First-principles data

Q: What does r2SCAN+U give for Ba₂MnO₄ (I4/mmm, tetragonal)?
A: The average on-site force constant of Ba is 131 N/m, the average on-site force constant of Mn is 298 N/m and the average on-site force constant of O is 132 N/m.

Task: estimate the r2SCAN+rVV10 result for LiHgPO₄ (P4̄2₁m, tetragonal).
Answer: average on-site force constant of Li 78 N/m, average on-site force constant of Hg 184 N/m, average on-site force constant of P 968 N/m and average on-site force constant of O 326 N/m

Task: estimate the r2SCAN+rVV10 result for GaPSe₃S (P1, triclinic).
Answer: average on-site force constant of Ga 160 N/m, average on-site force constant of P 302 N/m, average on-site force constant of Se 135 N/m and average on-site force constant of S 153 N/m

Q: What does r2SCAN+U give for InAlVF₆ (P312, trigonal)?
A: The average on-site force constant of In is 23 N/m, the average on-site force constant of Al is 379 N/m, the average on-site force constant of V is 252 N/m and the average on-site force constant of F is 133 N/m.